| Formula | System | Theory | Remark | Mg 2p3/2 CLS relative to the substrate component [eV] | Initial-state component of the Mg 2p3/2 binding energy shift with respect to the substrate line [eV] | Final-state contribution to the Mg 2p3/2 core-level shift relative to the substrate peak [eV] |
|---|---|---|---|---|---|---|
| clean MgO(100) | surface Mg atom (bonded to 5 O, and to Cl of the adsorbate; 0.1 Å above the adsorbate-free surface's top heavy atom) beside the adsorbed product of the step TiCl4 → TiCl3* + Cl*, adsorbed at a surface density of 0.71 × 10¹⁴ per cm² | r2SCAN ΔSCF on r2SCAN+rVV10 geometries | its lab check passed, but had no case like this; the product may have lower forms | 0.80 | 0.64 | 0.16 |